DFT results

* (001) monoclinic Hf₂PtGa₂ surface (C2/m, no. 12), slab thickness = 8.6 Å: WC (remark: doubtful: it includes the strain energy of another functional's geometry) surface energy 1.91 J/m2
* (010) orthorhombic MgPdGa surface (Pnma, no. 62), slab thickness = 4.2 Å: PBEsol surface energy 1.21 J/m2